1. tetragonal dititanium nitride (Ti2N) [P4_2/mnm, no. 136], Cd_i: optB86b-vdW on r²SCAN geometries (remark: not checked against measurements) E_sol(Cd) vs. bulk Cd 5.99 eV
2. monoclinic zirconium oxide [P2_1/c, no. 14], Ti_Zr, spin-polarized, total moment 1 μB at charge state +1 and 0 μB at charge state 0: DD-r²SCAN (remark: the same atoms are lower as another defect; the host also self-traps holes; such values missed their lab check) Franck-Condon photoionization energy for hole release from charge +1 2.25 eV
3. bare bixbyite In2O3(111), Cl atom (in Cl3Zr; bonded to Zr) of reacted ZrCl4 (split into Cl3Zr (on In and O) and Cl (on In)), coverage 0.56 per nm²: r²SCAN+rVV10 (remark: other products may be lower) Cl–Zr bond length 2.34 Å, perpendicular height above the outermost heavy atom of the adsorbate-free substrate 2.8 Å
4. amorphous In-Ga-Zn oxide (In:Ga:Zn = 3:2:1), O atom (neighbours Ga at 2.08 Å (which has 6 O), In at 2.12 Å (6 O), Ga at 2.19 Å (5 O), In at 2.28 Å (6 O); 3.9 Å from the defect) at interstitial H (charge -1; as H on metal; nearest metals Ga at 1.7 Å, Ga at 1.9 Å, Ga at 2.8 Å, Ga at 2.9 Å and In at 3.3 Å): LAK ΔSCF on r²SCAN geometries (remark: not checked against measurements; a learned potential made the glass; usually not the lowest form at this charge; without the cell's charged background, about 0.2 eV higher per unit of positive charge) E_B(O 1s) − ⟨E_B(O 1s, defect-free film)⟩ -0.69 eV